DFT (r2SCAN) run on cubic HfN [Fm3̄m, no. 225], substitutional Ni on the Hf site (NiHf), chemical-potential range limited by precipitation of the pure elements or by vacancies forming spontaneously, without other compounds as competing phases (remark: not checked against measurements) finished: dissolution energy of Ni from bulk Ni (Hf-rich) = 2.42 eV, dissolution energy of Ni from bulk Ni (N-rich) = 1.54 eV
RPBE on r2SCAN geometries run on cubic Ta [Im3̄m, no. 229], Ag solute atom at an Ta lattice site, coherent TB on (112),, translated along the interface relative to the ideal geometry (remark: not checked against measurements) finished: ΔE_seg (site adjacent to the fault plane, nearest position, negative = segregation favored) = -0.015 eV
PBEsol ΔSCF on r2SCAN geometries run on wurtzite ZnO [P63mc], Cu on Zn's site next to interstitial H, charge 0, atom: O with 3 Zn at 1.94 Å and 1 Cu at 2.28 Å, 2.3 Å from the defect (remark: such values missed their lab check) finished: O 1s core-level binding energy shift from the defect-free crystal = -0.56 eV
RPBE ΔSCF on r2SCAN+rVV10 geometries run on bare (110) face of RuAl, C atom (bonded to H, 2 C and Ru, and to Ru of the surface; one of 2 alike) of intact adsorbed RuCp2, adsorbed at an areal density of 1.00/nm² (remark: its lab check passed, but had no case like this; at best metastable, as a reacted form is lower) finished: BE(C 1s) relative to the Fermi edge with single-line experimental calibration = 284.87 eV
DFT (r2SCAN) run on hexagonal WC [P6̄m2, no. 187], Mn diffusion by exchange with a vacancy, W-site substitutional–vacancy pair, vacancy also on the W site finished: QTAIM (Bader) net atomic charge of Mn at the saddle point = 1.03 e, local magnetic moment on Mn in the transition state = 2.06 μ_B, transition-state relaxation volume = -2.6 Å^3, d_min(Mn-C) at the TS = 2.16 Å
DFT-PBEsol run on Ru [P63/mmc], kink in the close-packed steps (A and B in turn) on the (0001) surface, unreconstructed, from the vicinal (-1 4 -3 25) surface with kinks 9.4 Å apart and terraces 8.3 Å wide, mean of the A and B steps (remark: the same calculation in r2SCAN+rVV10 missed its lab check) finished: energy cost of forming a single kink = 325 meV, mean thermal kink spacing x0 (independent-kink estimate, 25 °C) = 42000 nm, mean thermal kink spacing x0 (independent-kink estimate, 200 °C) = 390 nm, mean thermal kink spacing x0 (independent-kink estimate, 400 °C) = 37 nm
r2SCAN + T-matrix run on cubic diamond (C), substitutional S impurity (SC), neutral charge state (remark: not checked against measurements) finished: frequency of resonant phonon scattering = 8.0 THz
collision-limit rate theory on ωB97M-V//ωB97X-D3(BJ) run on the gas-phase ligand exchange WOF4 + AlCl3 → WOClF3 + AlCl2F (remark: not checked against measurements; no saddle was found, and the real rate may be far lower) finished: log10 per-collision reaction probability (upper bound, 100 °C, high-pressure limit) = -0.1, log10 per-collision reaction probability (upper bound, 200 °C, high-pressure limit) = -0.1, log10 per-collision reaction probability (upper bound, 300 °C, high-pressure limit) = -0.1, log10 per-collision reaction probability (upper bound, 400 °C, high-pressure limit) = -0.1